Computed values

Crystal  Space group  Case  Theory  Remark  Result
GeSSe  -  sheet  HSE  doubtful  electron affinity 5.44 eV
hexagonal Bi3AlSc2  P-6m2  on the lattice of Sc2AlSb3  PBE+rVV10L  -  density of states within about 0.2 eV of the Fermi level 0.321 states/eV per atom
Sc2InN3  P-3m1  -1% biaxial strain in the (10-10) plane  r²SCAN  -  lowest optical phonon at the zone centre (negative if imaginary) 81.55 cm⁻¹; mean electronic relative permittivity 8.432; long-wavelength refractive index (mean over directions) 2.904
hexagonal ZrCl3  P6_3/mcm  +2% biaxial strain in the (11-20) plane, other dimensions held  PBE+D3(BJ)  -  mean distance to the nearest neighbour 2.551 Å; shortest distance from Cl to its first shell of neighbours 2.550 Å; longest distance from Cl to its first shell of neighbours 2.552 Å